DFT results

YIr₂B₂ in Fddd, no. 70, (010)-oriented surface, 9.2 Å film by HSE06 => calculated band gap 0.00 eV
CsInBr₂ in C2/c, no. 15, (001)-oriented surface, 10.0 Å film by sX-LDA => calculated band gap 2.56 eV
Mo2SeTe3 in P2/m, sheet, 2 layers by HSE12 => calculated band gap 1.61 eV
GdAuSn in P6₃mc, no. 186, (10-10)-oriented surface, 12.1 Å film by HSE06 => calculated band gap 0.00 eV
TiTaWAl in P4mm, no. 99, (110)-oriented surface, 9.2 Å film by HSE06 => calculated band gap 0.00 eV
YbBr₂ in Pnnm, no. 58, (010)-oriented surface, 16.9 Å film by HSE06 (remark: doubtful: two programs disagree under PBEsol; 4f levels left out) => calculated band gap 5.61 eV
Zr₂N₂ClI in Pmm2, no. 25 by DD-RSH-CAM => calculated band gap 2.76 eV
YAuCuIn, (110) surface slab, about 10 Å thick, with Ag for the outermost Au by PBEsol => calculated band gap 0.00 eV
Ir₃RhP₈ in P1, no. 1 by HSE06 => calculated band gap 1.15 eV
RbSe in P-62m, no. 189 by PBEsol+D3(BJ) => calculated band gap 0.90 eV
Ca₂VIr₃ in P6₃/mmc, no. 194, (10-10)-oriented surface, 14.2 Å film by HSE12 => calculated band gap 0.00 eV
KAgSe in P4/nmm, (100) surface, 4.4 Å film by HSEsol => calculated band gap 1.35 eV